Calculated properties

Co2AlSi2 (space group P-3m1), +3% biaxial strain in the (0001) plane, other dimensions held by PBEsol => softest optical mode frequency at q = 0 (negative if unstable) 187.5 cm-1
tetragonal MgZn<sub>8</sub> (space group I4/mmm) by HSE06 => N(E) within ~0.2 eV of E<sub>F</sub> 0.258 states/eV per atom
monoclinic Cu<sub>4</sub>Zn<sub>2</sub>Si<sub>2</sub>Se<sub>7</sub>S (space group Pm) by HSE06 => average distance from S to its 4 nearest neighbors 2.284 Å, average distance from Se to its 4 nearest neighbors 2.414 Å
Mg3CdTeS3 (space group R3m) by PBEsol => calculated direct band gap 1.605 eV
Rb2Sc2F4Br3Cl (space group I4mm) by r²SCAN => V/N 24.8 Å^3/atom
cubic ScPd<sub>4</sub>Au (space group F-43m) by SevenNet-0 (machine-learned potential) => Hill shear modulus 37.22 GPa, aggregate Young's modulus Y (VRH) 102.7 GPa, elastic stiffness c11 173.5 GPa, elastic stiffness c12 126.4 GPa, elastic stiffness c44 50.56 GPa, Poisson's ratio from the Hill-averaged bulk and shear moduli 0.380
ZrMoC2 (space group P63/mmc) by PET-MAD-S 1.6 (machine-learned potential) => V/N 11.4 Å^3/atom
tetragonal MgY<sub>2</sub>SiO<sub>6</sub> (space group I4/m) by HSE06 => average electron effective mass 0.63 m0
tetragonal Rb<sub>2</sub>NaLiSe<sub>2</sub> (space group P-4m2) by G0W0+BSE => n(589 nm) with excitonic effects 2.078
tetragonal GaAlN<sub>2</sub> (space group P4/nmm), +1.6% (001) biaxial strain, out-of-plane dimension fixed by revTPSS => strain energy 6.788 meV per atom, average in-plane normal stress (+ tensile, − compressive) 8.249 GPa
TiMoGeC3 (space group P3m1), +0.8% biaxial strain in the (0001) plane by r²SCAN => unit cell dimension a 3.372 Å, lattice parameter c 15.55 Å, density 5.477 g cm⁻³, average nearest-neighbor distance ⟨d<sub>NN</sub>⟩ 2.013 Å, shortest Ge nearest-neighbour distance 1.986 Å, longest Ge bond length in the first coordination shell 2.090 Å
tetragonal HfZrMoIr (space group P4mm) by HSE06 => V/N 17.8 Å^3/atom